an isolated neutral Ti–Y atom pair (lowest electronic state found, positive when Y carries the partial positive charge) was studied in scalar-relativistic r²SCAN, where its dipole moment with the atoms 1.2 Å apart equals 0.15 D, its dipole moment with the atoms 1.3 Å apart equals 0.08 D, its dipole moment with the atoms 1.4 Å apart equals 0.06 D, its dipole moment with the atoms 1.5 Å apart equals -0.13 D, its dipole moment with the atoms 1.6 Å apart equals 0.09 D and its dipole moment with the atoms 1.8 Å apart equals 0.77 D. Within HISS, the N-for-O substitution in amorphous In-Zn oxide with 1 In to every 3 Zn (O site with nearest neighbors before doping at 1.93, 2.02, 2.03 Å (Zn) and 2.11 Å (In), E$_C$ − E$_F$ = 0, energies referred to ½N$_2$ and ½O$_2$) (remark: a learned potential made the glass; not checked against measurements, and a related check on crystals missed; one site in one model) is found to have a formation energy in charge state +1 of 5.75 eV and a formation energy in charge state -1 of 3.42 eV. An ordered monolayer of the aminosilane C15H35NSi (O-H* + R-SiMe2(NMe2) → O-SiMe2R* + HNMe2, R = undecyl) on OH-covered (0001) face of α-Al$_2$O$_3$ bearing 15.3 bridging OH groups per square nanometre (2.04 molecules/nm², 2 per cell) was studied in rev-vdW-DF2, where its number of gauche defects in the chains equals 0 per cell, its ⟨N$_{bonds}$⟩ (molecule–surface) equals 1 per molecule and its average adsorbate–substrate bond length d(Si–O) equals 1.67 Å. The 11 non-hydroxyl O atoms (those within 4 Å of the defect) at interstitial H (charge +1; as a hydroxyl; nearest metals In at 2.6 Å, In at 2.7 Å, In at 2.8 Å, Ga at 2.8 Å and In at 3.0 Å) in amorphous In-Ga-Zn oxide (In:Ga:Zn = 3:1:1) was studied in r2SCAN meta-GGA (remark: not checked against measurements; a learned potential made the glass; without the cell's charged background, about 0.2 eV higher per unit of positive charge), where its mean initial-state chemical shift in O 1s binding energy with respect to the same sites in the defect-free host equals 0.13 eV. Within HSE06 ΔSCF on r²SCAN+rVV10 geometries, a Cl atom (bonded to Ta; accepting an H bond from N; one of 4 alike) of intact adsorbed TaCl5 on β-Si3N4(0001) with 6.0 NH2 and 6.0 NH per nm² (coverage 0.67 per nm²) (remark: its lab check passed, but had no case like this; a bond of the surface opens) is found to have a Cl 2p3/2 core ionization energy (relative to the vacuum level of the surface with no adsorbate, calibrated using one experimental peak) of 202.01 eV. Within HISS, O-site N with added H close to the a-HfO$_2$/a-InGaZn$_4$O$_7$ interface (0.5 Å deep in a-InGaZn$_4$O$_7$, measured from interface 1) (remark: one site in one model; its depth differs with its charge; the passivant doesn't stay bonded at the defect; a nearby site is lower; a lower state of another sort isn't counted; includes a wider rearrangement of the stack; not checked against measurements) is found to have a ΔE$_{pass}$ relative to H$_2$ molecules, E$_F$ at mid-gap of a-InGaZn$_4$O$_7$ (negative = exothermic) of -2.77 eV. Within LAK, lithium (Li) [Fm$\bar{3}$m] (remark: not checked against measurements) is found to have a total Fermi surface area, summed over both spins of 31.7 Å⁻², a ⟨v$_F$⟩ of 9.68 ×10⁵ m/s and a density of states at the Fermi level of 0.461 states/(eV atom). Within PBE0-D3(BJ), the gas-phase reaction SnCl3(OtBu) → SnCl3(OH) + Me2C=CH2 (remark: not checked against measurements) is found to have a one-step enthalpic barrier at 298 K of 203.1 kJ mol⁻¹ and a one-step entropy change on activation at 298 K and 1 bar of 20 J/(mol K). gaseous Al(C5Me5)Me2 (name: dimethyl(pentamethylcyclopentadienyl)aluminium) was studied in B2GP-PLYP-D3(BJ)//ωB97X-D3(BJ) (remark: not checked against measurements; the ion is at best metastable), where its AEA (anion rearranges) equals -0.16 eV and its E(neutral) − E(anion) at the rearranged anion geometry equals 0.91 eV. Sn single atom on pristine GaS monolayer, free-standing (in its adsorbed configuration) was studied in r²SCAN+rVV10, where its electrons lost by Sn according to Bader charge analysis equals 0.15 e, its m$_{Hirshfeld}$(Sn) equals 1.53 μB, its net spin moment equals 2 μB and its r$_{min}$(Sn–S) equals 2.63 Å. Within optB88-vdW on rev-vdW-DF2 geometries, an ordered monolayer of the amine C6H7N (R-NH2 → RNH2*, R = phenyl) on clean Cu(111) (3.64 molecules/nm², 1 per cell) (remark: not checked against measurements; noisy by about 0.05 eV) is found to have a work function of the surface without the monolayer of 5.08 eV. MoO2Cl2 adsorbed on a full inhibitor layer of butylphosphonic acid (bound by BuPO3H2 + OH* → PC4H10O3* + H2O; 3.4 per nm²), less one molecule per cell, on amorphous SiO$_2$ film surface with an areal OH density of 4.1/nm² (1.45 nm² periodic slab model) was studied in r²SCAN+rVV10 (remark: one patch of a glass that a learned potential made; the slab has a lower form), where its shortest O–H distance between the molecule and the surface (O in the molecule, H in the surface) equals 1.75 Å, its minimum interatomic distance between Mo of the adsorbed molecule and O of the inhibitor layer equals 2.05 Å, its Mo height of the precursor above the pristine layer's top heavy atom equals -3.8 Å and its net charge of the adsorbed molecule by Bader charge analysis equals -0.15 e. Within r²SCAN+rVV10 on rescaled r²SCAN geometries, B bound to a monovacancy in tungsten (W) [Im$\bar{3}$m] (vacancies in thermal equilibrium, B$_2$H$_6$ and H$_2$ partial pressures of 1 bar each, neglecting compound formation) (remark: not checked against measurements) is found to have a log10 of the equilibrium concentration of dissolved B in atoms per host atom at 100 °C of -30.8, a log10 of the equilibrium concentration of dissolved B in atoms per host atom at 400 °C of -14.2 and a log10 of the equilibrium concentration of dissolved B in atoms per host atom at 800 °C of -6.3. Within CCSD(T)//ωB97X-D3(BJ), the gas-phase ion-pair formation e⁻ + TeCl(NHMe) → Te(NHMe)⁺ + Cl⁻ + e⁻ (remark: not checked against measurements; a ground state's spin is unsure) is found to have a reaction threshold energy from thermochemistry at 0 K of 6.90 eV. gaseous HfCl2(OEt) (name: dichloro(ethoxo)hafnium) was studied in ωB97M-V//ωB97X-D3(BJ), where its Hf 5d AO contribution to the ionized MO (vertical ionization) equals 59 %, its Hf 6s AO contribution to the ionized MO (vertical ionization) equals 34 %, its hole-orbital weight outside the occupied free-atom shells (vertical ionization) equals 7 % and its RMS radius of the vertically ionized orbital equals 1.6 Å. P on O's site in monoclinic HfO2 [P21/c] (charge -1, on the O site with 3 Hf at 2.04 to 2.14 Å, atom: P with 5 Hf at 2.38 to 3.06 Å and 8 O at 2.72 to 3.07 Å, part of the defect) was studied in PBEsol ΔSCF on r²SCAN geometries (remark: such values missed their lab check, which had only other elements), where its ΔE$_B$(P 2p) relative to P_Hf (q = +1) equals -7.79 eV. H_i point defect near the interface of a-Al$_2$O$_3$ on a-SiO$_2$ (amorphous Al$_2$O$_3$ layer, 4.9 Å away from interface 2, bonded to 1 oxygen when the charge is +1 and to 2 aluminum when it is -1, Fermi level at the top of the valence band of amorphous Al$_2$O$_3$, with respect to H$_2$ molecules) was studied in HISS (remark: one site in one model; includes a wider rearrangement of the stack; not converged with the cell's size; not checked against measurements), where its defect formation energy in charge state -1 equals 4.88 eV. Within ωB97M(2)//PBE0-D3(BJ), the gas-phase reaction Mo(O)Et4 → Mo(O)HEt3 + C2H4 (remark: not checked against measurements) is found to have a reaction enthalpy change, ΔH$_{rxn}$ (298 K) of 74.1 kJ mol⁻¹. The etch step (*Ge)GeF3 + HF(g) + HF(g) → *GeH + GeF4(g) + HF(g) (HF breaking the last Ge-Ge back bond, with a second HF as the proton's relay; once the site has reacted with 2 HF) on H-Ge(100) surface (2×1, 1 H on each dimer atom) (lateral cell size: 1.28 nm²) was studied in HSE06-D3(BJ)//r²SCAN+rVV10 (remark: its k-points omit Γ, so the gap may be too wide; other bonds change too; the saddle covers only part of the step), where its calculated band gap of the thin slab at the transition state, including surface states equals 1.80 eV. Titanium replacing silicon at the carbon-core 30° Shockley partial basal dislocation in silicon carbide (SiC) [P6$_3$mc] (4H polytype, Burgers vector 1/3⟨1-100⟩, line along ⟨11-20⟩, glide plane (0001), core structure: glide set, with its core atoms paired along the line, one defect per 12.3 Å of line) was studied in r2SCAN meta-GGA (remark: this method missed its lab check in Si), where its E$_b$ to the dislocation (q = 0, E$_b$ > 0 attractive) equals 0.64 eV. Within ωB97X-D3(BJ), gaseous SiEt2Cl2⁺ (doublet, cation of: dichlorodiethylsilane) is found to have a zero-point vibrational energy of 3.634 eV. an isolated neutral Mn–Zn atom pair (lowest-energy state found, with respect to the isolated atoms) was studied in scalar-relativistic Hartree-Fock (remark: not checked against measurements), where its interatomic potential at 1.2 Å equals 42.97 eV, its interatomic potential at 1.3 Å equals 29.04 eV, its interatomic potential at 1.4 Å equals 20.17 eV, its interatomic potential at 1.5 Å equals 14.31 eV, its interatomic potential at 1.6 Å equals 10.32 eV and its interatomic potential at 1.8 Å equals 5.561 eV. the deposition of NiSi$_2$(s) from Ni(PF$_3$)$_4$(g) and 2 SiH$_3$N(CH$_3$)$_2$(g), releasing 4 PF$_3$(g), 2 CH$_3$NCH$_2$(g) and 4 H$_2$(g) was studied in r²SCAN+rVV10//rev-vdW-DF2 (remark: this method missed its lab check, putting depositions too far uphill), where its electronic energy of reaction equals 4.48 eV, its Δ$_r$G at 200 °C, p$_i$ = 1 bar for every gas equals -0.76 eV, its Δ$_r$G at 300 °C, p$_i$ = 1 bar for every gas equals -1.70 eV and its Δ$_r$G at 400 °C, p$_i$ = 1 bar for every gas equals -2.63 eV. rutile TiO$_2$ codoped with 1 Bi_Ti and 1 F_O per 8 f.u. (most stable ordering identified (Cm), optimized at zero stress, undistorted rutile axes labeled so that a ≤ b) was studied in DFT (PBEsol) (remark: not checked against measurements), where its unit-cell dimension a equals 4.847 Å, its lattice parameter b equals 4.847 Å, its c-axis length equals 2.995 Å, its V$_f$.u. equals 34.97 Å^3 and its maximum deviation of the cell angles from 90° equals 6.3 °. Within r²SCAN+rVV10, rutile TiO2 with 1 Ba for Ti and 1 O vacancy in 16 formula units (lowest arrangement found, stress-free, space group P1, the ideal rutile cell's axes a ≤ b) (remark: not checked against measurements; the rutile cell is partly reconstructed; the rutile cell can't hold a distortion that may lower it) is found to have a unit-cell dimension a of 4.580 Å, a lattice parameter b of 4.706 Å, a c-axis length of 2.978 Å, a V$_f$.u. of 32.08 Å^3 and a maximum deviation of the cell angles from 90° of 1.2 °. polar orthorhombic ZrO$_2$ (space group 29) with cation-site Ni at 6.25% and compensating O vacancies on 3.12% of the O sublattice (cell relaxed to zero stress, single Zr$_{30}$Ni$_2$O$_{62}$ SQS, all units switched together via the tetragonal structure) was studied in r²SCAN+rVV10 (remark: not checked against measurements), where its energy barrier to polarisation reversal, ΔE$_b$ equals 19.5 meV per formula unit, its relative energy of the reversed state (initial state = 0, dopants not redistributed) equals 2.6 meV per formula unit and its P$_s$ along c (ΔP/2) equals 44.2 μC/cm2. the gas-phase reaction RhCp(vtms)(CO) → RhCp(CO) + SiMe3(vinyl) (vtms: vinyltrimethylsilane) was studied in ωB97M(2)//PBE0-D3(BJ) (remark: not checked against measurements; a ground state's spin is unsure), where its bond dissociation enthalpy (BDE) at 298 K equals 221.4 kJ mol⁻¹. Within r2SCAN meta-GGA, a Zn atom (bonded to 5 O; 2.76 Å from the defect) at interstitial H (charge -1; as a hydroxyl; nearest metals Ga at 2.4 Å, Ga at 2.5 Å, Zn at 2.8 Å, Ga at 2.9 Å and Ga at 3.1 Å) in amorphous InGaZnO$_4$ (remark: not checked against measurements; a learned potential made the glass; metals trap two of the electrons, and in HSE06 such forms are almost never as stable as charge +1; without the cell's charged background, about 0.2 eV higher per unit of positive charge; with the core hole its sign may differ) is found to have an initial-state chemical shift of the Zn 1s binding energy from its mean in the defect-free film of 0.01 eV and a Zn 1s binding energy shift without final-state effects, relative to the same atom in the absence of the defect of -0.01 eV. Cl on an Al site at the Σ3 (112)[1$\bar{1}$0] symmetric tilt grain boundary of L1_2-ordered Al$_3$Sc (X_Al substitutional at the GB, distance to GB plane 0.3 Å, one X atom per 1.64 nm²) was studied in r2SCAN meta-GGA (remark: not checked against measurements), where its bulk-to-segregation-site energy difference for the solute, substitutional in bulk Al$_3$Sc as reference (negative = exothermic segregation) equals -1.32 eV. substitutional F at the O site in a-InGaZnO with In:Ga:Zn = 2:1:2 (Fermi level at E$_c$, reference states 1/2 F$_2$ and 1/2 O$_2$, first shell of the O site before defect formation: Zn 1.88 Å, Ga 2.07 Å, In 2.16 Å, In 2.34 Å) was studied in r2SCAN meta-GGA (remark: a learned potential made the glass; not checked against measurements; one site in one model; in a larger cell the conduction band may take its electrons), where its formation energy in charge state -1 equals 0.52 eV. the gas-phase reaction GaF2(OH) → GaF2 + OH was studied in PBE0-D3(BJ) (remark: not checked against measurements), where its bond dissociation enthalpy (BDE) at 298 K equals 399.1 kJ mol⁻¹ and its reaction entropy ΔS$_r$ (298 K, 1 bar) equals 149 J/(mol K). Within r2SCAN meta-GGA, diffusion of the interstitial H along the Σ5 (001) twist grain boundary in diamond-cubic Si (charge state 0) (remark: not checked against measurements; a lower path may exist) is found to have a barrier height for diffusive migration along [310] of 0.78 eV, a lowest-direction migration energy relative to bulk of 0.39 eV and a migration barrier in the easiest direction minus the bulk's, plus the segregation energy of -0.31 eV.